DFT results

At the ωB97M-V//ωB97X-D3(BJ) level, gaseous IrO2Cl⁻ (anion of: chlorodioxoiridium) shows a ground-state spin multiplicity of 2. According to ωB97M-V//ωB97X-D3(BJ), gaseous RuCl3(NH2)⁺ (cation of: amidotrichlororuthenium) has a ground-state spin multiplicity of 2.